DFT results

[r2SCAN on HSE06 geometries] gallium(III) nitride, Fe_Ga-H_i associate, charge +1, spin 5/2, about C3v symmetry, nucleus: Ga with 4 N at 1.90 to 2.01 Å and 1 Fe at 2.65 Å, 2.65 Å from the atom with the most spin, mean of 3 alike (remark: the isotropic part lacks core polarization; in a test radical the isotropic part was over 25% off the all-electron value): ⁶⁹Ga isotropic hyperfine coupling = 1.43 MHz, anisotropic part (A∥ − a_iso)/2 of the ⁶⁹Ga hyperfine interaction = 0.86 MHz